Computed values

Q: What does PBEsol give for K2ClBr in R-3m (-1% biaxial strain in the (0001) plane) (remark: without LO-TO splitting)?
A: The ω_max(Γ) is 158 1/cm.

Q: What does PBE+D3(BJ) give for BC₂P in P222₁ (ε_[100] = -1.2%, uniaxial)?
A: The theoretical smallest valence-to-conduction band gap at the same k-point is 0.880 eV.

Task: estimate the HSE06@PBE result for HgLi₂Si₂O₆ in R3̄.
Answer: theoretical band gap 3.13 eV

Task: estimate the r2SCAN+rVV10 result for MoSeTe in P6₃mc.
Answer: theoretical band gap 0.80 eV